Simulation summary

r²SCAN ΔSCF on r²SCAN+rVV10 geometries gives a surface Si atom (bonded to 3 N, and to N of the adsorbate; 0.4 Å below the adsorbate-free surface's top heavy atom) beside intact adsorbed NF3 on bare (0001)-oriented β-Si₃N₄ surface (at a coverage of 0.67/nm²) (remark: its lab check passed, but had no case like this; the surface is metastable, as it has a lower form; at best metastable, as a reacted form is lower) a BE(Si 2p3/2) relative to E_vac of the surface prior to adsorption (single-line experimental calibration) of 107.41 eV, a Si 2p3/2 BE shift from the substrate signal of 0.60 eV, an initial-state term of ΔE_B(Si 2p3/2) relative to the substrate line of 0.60 eV and a final-state term of ΔE_B(Si 2p3/2) relative to the substrate peak of 0.00 eV.